| compound | space group | system | theory | remark | result |
|---|---|---|---|---|---|
| Sr2GeO4 | P21/c | - | r²SCAN | - | formation energy from the elements -2.75 eV per atom |
| tetragonal LuCr$_{4}$Al$_{8}$ | I4/mmm, no. 139 | - | r²SCAN | doubtful | maximum atom-resolved spin moment 1.042 μ_B |
| CoAl5 | P-3m1 | (11-20) surface, 8.4 Å film | HSE | doubtful | vacuum work function 3.88 eV |
| monoclinic MgCu$_{5}$ | C2/m, no. 12 | - | MS0 | doubtful: it includes the strain energy of another functional's geometry | formation energy from the elements -0.04 eV per atom |
| orthorhombic MgHgZnTe$_{3}$ | Imm2, no. 44 | - | AM05 | - | atomic volume 32.8 Å³ per atom |
| tetragonal Y$_{5}$SnS$_{4}$ | I4/m, no. 87 | Br-on-S substitution, on 1 of 12 sublattice sites | HSE | - | D(E) averaged from about 0.4 eV below to about 0.4 eV above E$_{F}$ 0.339 states/eV per atom |
| monoclinic Ca$_{3}$YHf$_{2}$As$_{6}$ | C2/m, no. 12 | - | r²SCAN | - | minimum distance between any two atoms 2.740 angstrom |
| tetragonal TiNi$_{9}$Zn$_{2}$ | P4/mmm, no. 123 | neutral Ni vacancy (site 2 of 4), 48-atom simulation cell, with respect to the elemental phases | SevenNet-0 (machine-learned potential) | - | ΔE$_{f}$ 1.17 eV |
| VSiO$_{3}$ | - | slab cut parallel to the (001) plane, around 10 Å in thickness, indices relative to the ordered structure's axes | r²SCAN | not the ground state | maximum atom-resolved spin moment 2.363 μ_B |
| Nb2V2B3 | C2/m | - | r²SCAN | - | θ$_{D}$^el 647.9 K |
| monoclinic Ta$_{3}$NbO$_{10}$ | Cm, no. 8 | - | PBE0 | - | computed largest energy gap near the Fermi level 3.805 eV; computed energy separation between the highest filled and lowest empty states 3.805 eV |
| monoclinic HAlSeO$_{5}$ | C2/c, no. 15 | - | SevenNet-0+D3(BJ) (machine-learned potential) | - | formation energy from the elements -1.52 eV per atom |
| tetragonal Mg$_{3}$SnSe$_{4}$ | I$\bar{4}$2m, no. 121 | (100) facet, film thickness 15.4 Å | GGA-PBEsol | - | vacuum work function 5.19 eV |
| orthorhombic NaNpCO$_{5}$ | Pmn2$_{1}$, no. 31 | neutral O vacancy (site 4 of 4), 32-atom supercell | r²SCANh | - | computed energy separation between the highest filled and lowest empty states 3.080 eV; net spin magnetization integrated over the cell 8 μ_B; maximum atom-resolved spin moment 2.161 μ_B |
| rhombohedral Sc$_{4}$Hf$_{3}$ZrN$_{8}$ | R$\bar{3}$m, no. 166 | neutral Sc vacancy (site 2 of 2), 32-atom supercell | r²SCAN | - | average outward displacement of the defect's nearest neighbors 0.109 angstrom; largest host-atom relaxation distance 0.113 angstrom |
| monoclinic ScTeSe$_{4}$ | C2/m, no. 12 | free-standing 2D crystal, 1-layer | HSE12s+SOC | - | D(E) averaged from about 0.2 eV below to about 0.2 eV above E$_{F}$ 0.431 states/eV per atom |